Computed values

MoSi₂ (I4/mmm), random substitution of molybdenum by silicon, 3.2 defects per 100 lattice sites, i.e. 10% of the Mo sublattice by r²SCAN on PBEsol geometries -> density of states at the Fermi level 0.21 states/(eV atom)
a single Co adatom on bare AlN(10-10) by HSE06//r²SCAN+rVV10 (remark: the same calculation in r2SCAN+rVV10 missed its lab check on barriers; functionals disagree on its spin) -> hopping diffusion barrier in the easiest direction 0.485 eV, hopping diffusion barrier in the second easiest direction 1.324 eV